Computed values

cubic Ti6PtIn [Pm-3, cubic], neutral carbon at an interstitial site, 32-atom cell, from the pure elements
functional: DFT-r2SCAN
energy of formation: 0.6 eV